First-principles data

[r2SCAN meta-GGA] CaFeP2Ru (space group #119), neutral P vacancy defect (VP), 25-atom cell, from the pure elements (remark: doubtful: it includes the strain energy of another functional's geometry): E_form = 3.79 eV
[HSE06 hybrid DFT] Ge2Ni4Si2Zr3 (space group #12), neutral Ni-on-Ge antisite (NiGe), 33-atom cell, from the pure elements (remark: doubtful: it includes the strain energy of another functional's geometry): E_form = 1.87 eV
[MACE-MPA-0 (machine-learned potential)] CaMg2Rh (space group #63), neutral Mg vacancy defect (VMg), 32-atom cell, from the pure elements: E_form = 1.57 eV
[r2SCAN meta-GGA] Mg3YPd4 (space group P4/mmm), neutral Mg vacancy (site 3 of 3), 32-atom cell, from the pure elements: E_form = 2.59 eV
[r2SCAN meta-GGA] IrPt4Sc5 (space group #123), neutral Ir vacancy defect (VIr), 40-atom cell, from the pure elements: E_form = 1.97 eV
[DFT (PBEsol)] MoRh2W (space group #139), neutral Rh vacancy defect (VRh), 32-atom cell, from the pure elements: E_form = 3.72 eV
[r²SCAN+SOC] Ag4As3SbSr2 (space group #115), neutral As vacancy defect (VAs) (8-fold site), 30-atom cell, from the pure elements (remark: doubtful: it includes the strain energy of another functional's geometry): E_form = 0.12 eV
[WC] CaAgAl6 (space group P4/mmm), neutral Al-on-Ca antisite, 32-atom cell, from the pure elements (remark: doubtful: it includes the strain energy of another functional's geometry): E_form = 2.39 eV